Calculated properties

Within r²SCAN+rVV10, the (101) surface plane of rubidium tetrathiotungstate (#62) (2 S termination above Rb, from the bulk band edges) is found to have an electron affinity χ of 3.5 eV.

The (1$\bar{1}$0) surface plane of BaCu$_2$SnSeS$_3$ (#1) (Cu termination above 2 S, from the bulk band edges) was studied in DFT-HSE06, where its electron affinity χ equals 3.9 eV.

The (111) surface of HfOS (P213) (ending in 3 O over Hf, from the bulk band edges) was studied in DFT-HSE06, where its electron affinity χ equals 2.9 eV.

The (011) surface plane of Ba$_3$GaS$_4$Br (#62) (Br termination above Ba, from the bulk band edges) was studied in DFT-HSE06, where its electron affinity χ equals 0.9 eV.

The (01$\bar{1}$) surface plane of Nd(NH$_2$SO$_3$)$_3$·2H$_2$O (#2) (O (out of HO) termination above H, H (out of HO) and HSO, from the bulk band edges) was studied in DFT-HSE06 (remark: 4f levels left out), where its electron affinity χ equals 1.5 eV.

Within DFT-HSE06, the (101) surface plane of Sr$_3$Fe$_2$O$_5$ (#71) (half a layer of Sr termination above Sr and O, from the bulk band edges) is found to have an electron affinity χ of 0.2 eV.

Within DFT-HSE06, the (110) surface plane of Ba$_2$TbNbO$_6$ (#87) (O termination above 2 Ba, from the bulk band edges) (remark: 4f levels left out) is found to have an electron affinity χ of 0.2 eV.

Within DFT-r2SCAN, the (010) surface plane of γ0-lithium zinc silicate (LiZnO$_2$ termination above SiO, from the bulk band edges) is found to have an electron affinity χ of 2.2 eV.